First-principles data

Crystal & Space group & Case & Method & Mean distance to the nearest neighbour [Å] & Distance between the film's outermost nuclei [Å] & Shortest distance between two atoms [Å] \\
\hline
tetragonal MgPd$_5$Ag$_4$ (110) & P4/mmm & 4.5 Å film & r2SCAN & 2.707 & 2.676 & 2.650 \\
Sr2GeO4 & Fddd & (010) surface, 13.0 Å film & HSE06 & 1.946 & 12.37 & 1.745 \\
La3Rh2In3 & C2/m & (010) surface, 7.2 Å film & r2SCAN & 2.713 & 5.113 & 2.447 \\
orthorhombic CdSe (100) & Pmmn & 6.5 Å film & HSE06 & 2.615 & 4.651 & 2.580 \\